Calculated properties

Calculations on the initial uptake of MoCl5 after the inhibitor benzenethiol (100 Pa; a full layer wherever it stays) on bare Mo(110) versus amorphous Si3N4 with 4.3 NH2 and 4.3 NH per nm² (precursor at 10 Pa) with transition-state theory on rev-vdW-DF2//r2SCAN+rVV10 (no better than guessing on published processes) (remark: this method missed its lab check on sticking probabilities; first steps on ideal surfaces, not a film's selectivity; one patch of a glass that a learned potential made; the slab has a lower form; this approach missed its lab check on selectivity; uptake on Mo(110) may be too high; uptake on Si3N4 may be too high) yield a log10 of the uptake selectivity for Mo(110) over Si3N4 (ratio of rates) at 250 °C of 0.0 and a log10 of the uptake selectivity for Mo(110) over Si3N4 (ratio of rates) at 400 °C of 0.5.